Simulation summary

AuSr (Cmcm, orthorhombic)
functional: r²SCAN
real part of the relative permittivity at 633 nm: -4.8
imaginary part of the dielectric function at 633 nm: 6.1

CaPtIn3 (Pnma)
functional: r²SCAN
formation energy from the elements: -0.65 eV atom⁻¹

LaSbS₃ (P2₁/c, monoclinic)
functional: r2SCAN+rVV10
average Bader charge of La: 1.94 e
average Bader charge of Sb: 1.20 e
average Bader charge of S: -1.05 e

Sn₄AlAg₃Sr₂ (P4̄m2, tetragonal)
functional: r²SCAN
formation energy from the elements: -0.38 eV atom⁻¹